Calculated properties

## Ru at the Σ13 (431)[-111] symmetric tilt grain boundary in bcc Mo, substituting on the most compressed Mo site, one solute atom per 1.01 nm²
r2SCAN results
remark: this method missed its lab check
segregation energy ΔE_seg from a bulk Mo substitutional site (negative if bound): -0.90 eV

## silicon, nearest-neighbor Ge(Si)–Co(i) pair, charge +1, spin 1, about C2v symmetry, nucleus: Co with 9 Si at 2.42 to 2.75 Å and 1 Ge at 2.77 Å, part of the defect and with the most spin
PBEsol on HSE06 geometries results
atomic spin population (Voronoi partitioning): 1.314 electrons

## zinc-blende GaAs [F-43m], Mg on Ga's site
DD-RSH-CAM results
remark: this method missed its lab check
maximum stable charge state: 0.00 e
lowest thermodynamically stable charge state: -1 e

## a-InGaZnO (In:Ga:Zn = 1:3:6), O atom (bonded to 1 Ga and 3 Zn; 2.67 Å from the defect) at an O vacancy (charge +2; the missing O was bonded to 1 Ga and 3 Zn; nearest metals Zn at 2.2 Å, Ga at 2.5 Å, Zn at 2.6 Å, Zn at 2.7 Å and Zn at 3.4 Å)
r2SCAN results
remark: such values missed their lab check; a learned potential made the glass
C_Q(¹⁷O): 3.55 MHz
quadrupole asymmetry parameter η: 0.66

## amorphous In-Zn oxide (In:Zn = 1:3), In atom (bonded to 4 O and 1 H; to 5 O without the defect; 1.90 Å from the defect) at an O vacancy holding one H (charge +1; as H on metal; the missing O was bonded to 1 In and 3 Zn; nearest metals In at 1.9 Å, Zn at 2.0 Å, Zn at 2.0 Å, Zn at 2.3 Å and Zn at 3.4 Å)
LAK on r2SCAN geometries results
remark: such values missed their lab check, which had only other elements; a learned potential made the glass; includes a lasting rearrangement of the glass
¹¹⁵In C_Q: 67 MHz

## gas-phase reaction TeH(NiPr2) → TeH + NiPr2
a collision-limit estimate on ωB97M(2)//PBE0-D3(BJ) results
remark: not checked against measurements; spin-orbit coupling is treated only roughly
log10(k∞,max/s⁻¹) at 200 °C: -0.2
log10(k∞,max/s⁻¹) at 300 °C: 3.0
log10(k∞,max/s⁻¹) at 400 °C: 5.2

## gadolinium substituted on the hafnium site at the 180° domain wall on (100) in ferroelectric Pca2_1 HfO2, with the tetragonal pattern kept and the polar layers in register, charge -1, defect at (0.5, 0, 0.5) of the non-polar parent's cell, one defect per 51 Å² of wall, wall moving with oxygen staying in its cation tetrahedron
PBEsol on r2SCAN+rVV10 geometries results
remark: not checked against measurements; depends on the cell's width
barrier to domain-wall motion in the defect-free reference, same wall area: 0.321 eV

## orthorhombic Al3Zr2 [Fdd2]
rev-vdW-DF2 results
nearest-neighbor Al-Al distance: 2.658 Å
shortest Al-Zr interatomic distance: 2.863 Å

## homogeneous gas-phase protolytic reaction between WO2Cl2 and CH3OH producing WO2(CH3O)Cl and HCl
PBE0-D3(BJ)//ωB97X-D3(BJ) results
remark: the same calculation in ωB97M-V missed its lab check on transition metals' reaction enthalpies
enthalpy change of the reaction at 298 K: 1.6 kJ/mol

## gaseous GeCpCl3, name: trichloro(cyclopentadienyl)germane
ωB97M-V//ωB97X-D3(BJ) results
C 2p weight in the hole orbital created by vertical ionization: 97 %
r.m.s. radius of the orbital that loses an electron on vertical ionisation: 1.7 Å

## gas-phase IrF6 + Al(CH3)3 ligand-exchange product complex before dissociation into Ir(CH3)F5 and Al(CH3)2F, quartet
ωB97X-D3(BJ) results
scissile Ir–F bond distance: 3.99 Å
Mayer bond index of the Ir-F bond that the reaction cleaves: 0.00
scissile Al–C bond distance: 4.72 Å
Mayer bond index of the Al-C bond that the reaction cleaves: 0.00
Ir–C distance (bond formed in the reaction): 2.02 Å
Ir-C MBO (bond formed on reaction): 1.01

## *AlHCl → *AlCl + *H on theta-CuAl2(001) (Al-terminated)
r2SCAN+rVV10//rev-vdW-DF2 results
remark: the same calculation in rev-vdW-DF2 missed its lab check
forward activation barrier from the adsorbed reactant: 0.63 eV

## Zr adatom on free-standing O-doped 1H-MoS2 monolayer (one upper-face S replaced by O), where it lands from above, in a periodic sheet of 81 atoms
r2SCAN+rVV10 results
highest occupied level relative to vacuum on the atom side: -4.37 eV
LUMO energy relative to the vacuum level on the atom's side: -4.01 eV

## Cl in place of one Ni atom in the top plane of the ferromagnetic Ni(111) surface, Cl relaxes off the site
rev-vdW-DF2 results
remark: metastable, as the impurity lies lower away from the site
height of the chlorine atom over the uppermost atoms of the pristine surface: 1.72 Å
shift of Cl from its lattice site: 2.27 Å
minimum Cl–Ni interatomic distance: 2.20 Å
net charge on chlorine (Bader partitioning): -0.45 e
change in the slab's magnetic moment: -0.5 μB
maximum host-atom displacement Δr_max: 0.06 Å

## Ga(NMe2)3 adsorbed on hydroxylated wurtzite ZnO(0001), with 5.6 bridging OH per nm², coverage 0.92 per nm², intact
r2SCAN+rVV10 results
remark: the slab has an unscreened polarization field; a bond of the surface opens
E_def(surface): 1.88 eV
E(adsorbate in adsorbed geometry) − E(relaxed free adsorbate): 1.99 eV
interaction term of the adsorption energy, with adsorbate and surface in their deformed geometries: -7.57 eV
nonlocal dispersion contribution to the adsorption energy: -0.83 eV

## cubic carbon [Fd-3m], As(i)
r2SCAN results
Bader charge of the As atom in charge state +1: 1.83 e

## gaseous Te(iPr)F, name: fluoro(isopropyl)tellurium
ωB97X-D3(BJ) results
vibrational zero-point energy: 2.614 eV

## the aqueous conversion of [Hg(SO4)(H2O)5] (octahedral, singlet, ligand bound by 1 sulfuryl O) to [Hg(SO4)(H2O)4] (trigonal bipyramidal, singlet, ligand bound by 1 sulfuryl O), balanced by liquid water; ligand, in any protonation state: sulfate
LC-ωPBE-D3(BJ)/SMD//B3LYP-D4 with no outer waters results
remark: not checked against measurements
standard free energy change ΔG° at 25 °C: -1.4 kJ/mol

## surface reaction CH2NC(CH3)NC(ads) + O(ads) → CHNC(CH3)NC(ads) + OH(ads) on Co(0001)
rev-vdW-DF2 results
remark: not checked against measurements
reaction energy at infinite separation of the adsorbed species: 0.07 eV

## bilayer of WSSe (S-W-Se from the bottom) on MoSSe (S-Mo-Se from the bottom) in AbA AbA stacking, sites lettered from the bottom, anions in capitals, strained to a common lattice
LDA results
remark: not checked against measurements
energy difference ΔE with respect to the AbA BcB stacking order: 72.15 meV per unit cell
d_int (distance between the layers' facing atomic planes): 3.733 Å
ΔV (top vacuum − bottom vacuum): 1373.4 mV

## reaction of adsorbed Ti(CH3)2 with adsorbed H to form adsorbed Ti(CH3) and adsorbed CH4 on the Al-terminated (110) facet of Al3Ti
harmonic transition-state theory on rev-vdW-DF2 results
remark: this method missed its lab check on barriers; the saddle is only one stage's, and another may be higher; DFT didn't follow the whole path
log10 kb (s⁻¹ per site, unit coverages) at 300 °C: 6.5

## CuAu-type GaInAs2, O(i), an ordered alloy, in the lowest form on its migration path
r2SCAN results
remark: a rival form or path lies close; not checked against measurements
lowest eigenvalue of the elastic dipole tensor in charge state 0 (positive for lattice expansion): 2.3 eV
middle principal value of the elastic dipole tensor Pij at q = 0 (positive = expands the crystal): 2.4 eV
highest principal component of the elastic dipole tensor, P_max (charge state 0, positive for expansion of the host): 11.4 eV

## wurtzite GaN [P63mc], vacancy of Ga next to interstitial F, charge -1, spin 1/2, about C1 symmetry, nucleus: Ga with 4 N at 1.91 to 1.96 Å, 1.91 Å from the atom with the most spin
DD-PBE0 on HSE06 geometries results
⁶⁹Ga quadrupole coupling constant: 14.8 MHz
atomic spin population (Voronoi partitioning): -0.004 electrons

## wurtzite AlN [P63mc], As on Al's site, in its lowest form at each charge
DD-r2SCAN results
remark: not checked against measurements
(2-/0) level relative to the valence band maximum: 5.12 eV
pressure coefficient of the (0/-2) charge transition level with respect to the valence band edge: 22 meV/GPa
d(EC − ET)/dp, 0/-2 level: 22 meV/GPa

## germanium, B(Ge), charge -1, no free-carrier scattering
HSE06 (partly with r2SCAN force constants) + T-matrix and Boltzmann transport results
remark: the same calculation in r2SCAN missed its lab check on dopants that give free carriers; from a small supercell, whose images affect the defect strongly
critical defect concentration for a 10% drop in κL at 300 K: 3.4e+19 cm^-3
critical defect concentration for a 50% drop in κL at 300 K: 6.5e+20 cm^-3

## gas-phase dissociative ionization e⁻ + P(iPr)Cl2 → PCl2⁺ + iPr + 2 e⁻
r2SCAN-D4//ωB97X-D3(BJ) results
remark: not checked against measurements
0 K thermochemical limit for the reaction: 11.16 eV

## the gas-phase ion-pair formation e⁻ + Ag(O2CH) → Ag⁺ + O2CH⁻ + e⁻
r2SCAN-D4//ωB97X-D3(BJ) results
remark: not checked against measurements
0 K thermochemical limit for the reaction: 7.44 eV

## Ru(0001) (clean surface), reaction Hf(NO3)4 → HfN4O12* (with its ring open) at a full inhibitor layer of acetic acid (bound by AcOH → C2H3O2* + ½ H2; 7.6 per nm²), 1.57 nm² cell
r2SCAN+rVV10 results
remark: not checked against measurements; a product has no bond to the surface, and might desorb; includes a rearrangement of the surface; the inhibitors move aside, over an unknown barrier
E(adsorbed products) − E(separated reactants): -2.20 eV

## gaseous CoCl(CO)2⁺, cation of: dicarbonylchlorocobalt
ωB97M-V//ωB97X-D3(BJ) results
ground-state multiplicity: 4

## gas-phase dissociative electron attachment e⁻ + GaH2Et → GaH2 + C2H5⁻
PBE0-D3(BJ)//ωB97X-D3(BJ) results
remark: not checked against measurements
0 K thermochemical limit for the reaction: 3.28 eV

## the aqueous cleavage of the Si-Cl bond of SiCl2(OH)-Cl by water, 3 further explicit waters, in pure water, associative path
LC-ωPBE-D3(BJ)/SMD//B3LYP-D4 results
remark: this method missed its lab check
relative Gibbs energy of the pre-reactive complex (25 °C, separated reactants as zero): 7.1 kJ/mol
Gibbs energy of activation Δ‡G for TS1 measured from the isolated reactants (formation of the Si-O bond, 25 °C): 40.0 kJ/mol
Gibbs free energy at 25 °C of adduct intermediate Int1 referenced to the infinitely separated reactants: 20.2 kJ/mol
relative free energy at 25 °C of the adduct formed as the second intermediate, with the sum of the isolated reactants set to zero: 8.1 kJ/mol
TS3 free energy vs. free reactants (Si-Cl bond rupture, 25 °C): 10.0 kJ/mol
ΔG(separated reactants → product complex) at 25 °C: -32.9 kJ/mol

## AbC/AcB structure of antiparallel (AP) bilayer HfS2, under a vertical pressure of 2 GPa, sites lettered from the bottom, anions in capitals
HSE06-D3(BJ) on r2SCAN+rVV10 geometries results
remark: not checked against measurements
ΔV (top vacuum − bottom vacuum): 25.7 mV